Calculated properties

Q: What does RPBE on rescaled r2SCAN geometries give for Cl migration by the interstitial mechanism in Ru2Al3 (I4/mmm) (remark: not checked against measurements; reaching this path from the most stable site may cost more)?
A: The migration energy for three-dimensional diffusion excluding zero-point energy is 2.48 eV and the 3D diffusion barrier with r2SCAN zero-point correction is 2.47 eV.

Q: What does CCSD(T)//ωB97X-D3(BJ) give for the gas-phase dissociative ionization e⁻ + MeNHNH2 → CH3NNH2⁺ + H + 2 e⁻ (parent molecule: methylhydrazine)?
A: The thermochemical reaction threshold ΔE(0 K) is 10.32 eV.